DFT results

Task: estimate the DFT-HSE06 result for a (101̄0)-oriented WInLaO₆ surface [P3̄1c, No. 163] (outermost layer In (out of InW), subsurface 2 O, 2 O, W (out of InW) and 2 O, from the bulk band edges).
Answer: ionization potential 6.69 eV

Task: estimate the r²SCAN+rVV10 result for a (101)-oriented CdHgSe₂ surface [I4̄2d, No. 122] (outermost layer half a plane of Hg, subsurface Se and Cd, from the bulk band edges).
Answer: ionization potential 5.93 eV

Q: What does DFT-r2SCAN give for a (001)-oriented orthorhombic-I ZrO₂ surface (outermost layer O, subsurface Zr, from the bulk band edges)?
A: The ionization potential is 7.67 eV.

Task: estimate the DFT-HSE06 result for a (111)-oriented cubic TiRb₂F₆ surface [Fm3̄m, No. 225] (outermost layer Rb, subsurface 3 F, from the bulk band edges).
Answer: ionization potential 9.64 eV

Task: estimate the DFT-r2SCAN result for the (100) surface of CaSi2B2O8 [Pnma] (ending in O over 2 B, 2 O and 2 O, from the bulk band edges).
Answer: ionization potential 7.29 eV

Task: estimate the DFT-r2SCAN result for a (100)-oriented ZnSr₂O₃ surface [Pnma, No. 62] (outermost layer Sr, subsurface O, from the bulk band edges).
Answer: ionization potential 4.21 eV

Q: What does DFT-HSE06 give for a (010)-oriented CrSrF₆ surface [C2/m, No. 12] (outermost layer 2 F, subsurface SrCrF₂, from the bulk band edges)?
A: The ionization potential is 9.71 eV.

Q: What does DFT-r2SCAN give for a (100)-oriented Ti₂ZrPb₃O₉ surface [Pmm2, No. 25] (outermost layer ZrTi₂O₆, subsurface Pb₃O₃, from the bulk band edges)?
A: The ionization potential is 5.36 eV.

Task: estimate the DFT-r2SCAN result for a (100)-oriented Zn₂Ge₃O₈ surface [P4₃32, No. 212] (outermost layer half a plane of Zn, subsurface Ge₃O₈, 2 Zn, Ge₃O₈, 2 Zn, Ge₃O₈, 2 Zn and Ge₃O₈, from the bulk band edges).
Answer: ionization potential 7.54 eV

Q: What does DFT-r2SCAN give for the (001) surface of Sr2Cu3O4Br2 [I4/mmm] (ending in half a plane of Br over Sr, from the bulk band edges)?
A: The ionization potential is 5.48 eV.

Task: estimate the DFT-r2SCAN result for a (100)-oriented VSr₂O₄Cl surface [Pbcm, No. 57] (outermost layer Cl, subsurface Sr, from the bulk band edges).
Answer: ionization potential 7.01 eV

Q: What does DFT-r2SCAN give for a (110)-oriented V₂Ca₂O₇ surface [P1̄, No. 2] (outermost layer 2 O, subsurface Ca, from the bulk band edges)?
A: The ionization potential is 7.46 eV.